DFT results

We ran DFT (r2SCAN) on an O atom (bonded to 2 In and 1 Zn; to 2 In and 2 Zn without the defect; 2.99 Å from the defect) at an O vacancy (charge +2; the missing O was bonded to 1 In and 2 Ga; nearest metals In at 2.3 Å, Ga at 2.5 Å, Zn at 2.9 Å, Ga at 3.1 Å and Ga at 3.5 Å) in low-density a-InGaZnO4 (ρ = 5.53 g/cm³) (remark: such values missed their lab check; a learned potential made the glass) and found that its oxygen-17 quadrupolar coupling C_Q is -5.19 MHz and its electric field gradient asymmetry parameter is 0.65.

We ran DFT (r2SCAN) on an O atom (bonded to 3 In and 1 Ga at 1.88 to 2.48 Å) in amorphous In-Ga-Zn oxide (In:Ga:Zn = 2:2:1) (defect-free, quenched sample 5) (remark: such values missed their lab check; a learned potential made the glass) and found that its oxygen-17 quadrupolar coupling C_Q is -3.65 MHz and its electric field gradient asymmetry parameter is 0.65.

When an O atom (bonded to 3 In and 1 Zn at 1.94 to 2.24 Å) in amorphous multicomponent oxide with In, Ga and Zn cations in a mole ratio of 3:1:2 (melt-quench model no. 6, without defects) is calculated with r2SCAN with semicore states (remark: such values missed their lab check; a learned potential made the glass), the oxygen-17 quadrupolar coupling C_Q is 1.94 MHz.

We ran LAK on r2SCAN geometries on an O atom (bonded to 2 In and 1 Ga; 3.73 Å from the defect) at an O vacancy holding one H (charge -1; as H on metal; the missing O was bonded to 2 In and 1 Ga; nearest metals Ga at 1.9 Å, In at 2.2 Å, In at 2.5 Å, In at 3.5 Å and In at 3.7 Å) in amorphous In-Ga-Zn oxide (In:Ga:Zn = 3:1:1) (remark: such values missed their lab check; a learned potential made the glass; it may ionize in a larger cell; metals trap two of the electrons, and in HSE06 such forms are almost never as stable as charge +1) and found that its oxygen-17 quadrupolar coupling C_Q is 4.67 MHz.

We ran DFT (r2SCAN) on an O atom (bonded to 1 Ga and 3 Zn; 2.87 Å from the defect) at an O vacancy holding one H (charge +1; as H on metal; the missing O was bonded to 1 In and 2 Zn; nearest metals Zn at 1.8 Å, Zn at 1.9 Å, In at 2.8 Å, Zn at 2.8 Å and Zn at 3.3 Å) in amorphous multicomponent oxide with In, Ga and Zn cations in a mole ratio of 1:1:2 (remark: such values missed their lab check; a learned potential made the glass) and found that its oxygen-17 quadrupolar coupling C_Q is -2.47 MHz and its electric field gradient asymmetry parameter is 0.70.

We ran HSE06 on r2SCAN geometries on an O atom (bonded to 3 In and 1 Zn; 3.49 Å from the defect) at an O vacancy holding two H (charge +2; as one H on metal and a hydroxyl; the missing O was bonded to 2 In and 2 Zn; nearest metals Zn at 1.9 Å, In at 2.2 Å, In at 2.2 Å, Zn at 2.6 Å and Zn at 3.5 Å) in amorphous multicomponent oxide with In, Ga and Zn cations in a mole ratio of 2:1:1 (remark: such values missed their lab check; a learned potential made the glass) and found that its oxygen-17 quadrupolar coupling C_Q is -2.90 MHz.

We ran DFT (r2SCAN) on an O atom (bonded to 1 In, 1 Ga and 2 Zn at 1.85 to 2.23 Å) in amorphous multicomponent oxide with In, Ga and Zn cations in a mole ratio of 1:3:6 (melt-quench model no. 2, without defects) (remark: such values missed their lab check; a learned potential made the glass) and found that its oxygen-17 quadrupolar coupling C_Q is 4.07 MHz and its electric field gradient asymmetry parameter is 0.47.

We ran LAK on r2SCAN geometries on an O atom (bonded to 1 In, 1 Ga and 1 Zn; 3.52 Å from the defect) at interstitial H (charge -1; as a hydroxyl; nearest metals Ga at 2.4 Å, Ga at 2.5 Å, Zn at 2.6 Å, Zn at 2.7 Å and In at 2.8 Å) in amorphous multicomponent oxide with In, Ga and Zn cations in a mole ratio of 1:3:2 (remark: such values missed their lab check; a learned potential made the glass; metals trap two of the electrons, and in HSE06 such forms are almost never as stable as charge +1) and found that its oxygen-17 quadrupolar coupling C_Q is 3.86 MHz.

We ran LAK on r2SCAN geometries on an O atom (bonded to 2 In and 1 Ga; 2.29 Å from the defect) at interstitial H (charge +1; as a hydroxyl; nearest metals In at 2.7 Å, In at 2.8 Å, In at 2.8 Å, Ga at 3.0 Å and In at 3.2 Å) in a-In-Ga-O (cation ratio In:Ga = 3:1) (remark: such values missed their lab check; a learned potential made the glass; includes a lasting rearrangement of the glass; the sign means little, as η is near 1) and found that its oxygen-17 quadrupolar coupling C_Q is 3.86 MHz.

We ran HSE06 on r2SCAN geometries on an O atom (bonded to 2 In and 2 Zn; 3.08 Å from the defect) at an O vacancy (charge +2; the missing O was bonded to 2 In and 2 Zn; nearest metals Zn at 1.8 Å, Zn at 2.4 Å, In at 2.6 Å, Zn at 2.6 Å and In at 2.7 Å) in a-In-Zn-O (cation ratio In:Zn = 1:3) (remark: such values missed their lab check; a learned potential made the glass) and found that its oxygen-17 quadrupolar coupling C_Q is -3.84 MHz.

When an O atom (bonded to 4 In; 3.93 Å from the defect) at interstitial H (charge +1; as a hydroxyl; nearest metals In at 2.6 Å, Zn at 2.6 Å, In at 2.6 Å, In at 2.6 Å and In at 2.7 Å) in amorphous multicomponent oxide with In, Ga and Zn cations in a mole ratio of 5:1:3 is calculated with LAK on r2SCAN geometries (remark: such values missed their lab check; a learned potential made the glass), the oxygen-17 quadrupolar coupling C_Q is 1.98 MHz.

When an O atom (bonded to 4 In; 2.98 Å from the defect) at an O vacancy (charge +2; the missing O was bonded to 3 In and 1 Zn; nearest metals Zn at 2.1 Å, In at 2.2 Å, In at 2.3 Å, In at 2.3 Å and Ga at 3.4 Å) in amorphous multicomponent oxide with In, Ga and Zn cations in a mole ratio of 10:1:1 is calculated with HSE06 on r2SCAN geometries (remark: such values missed their lab check; a learned potential made the glass), the oxygen-17 quadrupolar coupling C_Q is -2.03 MHz.